Computed values

Crystal & System & Theory & Remark & Bader charge of the reacting O atom at the transition state [e] & Bader charge of the reacting H atom at the transition state [e] & Bader charge of the reacting Mo atom at the transition state [e] & Bader charge of the reacting Cl atom at the transition state [e] \\
\hline
a-SiO$_2$ with an OH site density of 4.1 sites/nm² & reaction [C4H10O2Si]H* + MoCl5 → [C4H10O2Si]MoCl4* + HCl at a full inhibitor layer of butyltrihydroxysilane (bound by Si(nBu)(OH)3 + H* → SiC4H11O2* + H2O; 2.8 per nm²), 1.45 nm² cell & r2SCAN+rVV10 & an unconfirmed saddle; one patch of a glass that a learned potential made; the slab has a lower form & -1.34 & 0.52 & 2.20 & -0.50 \\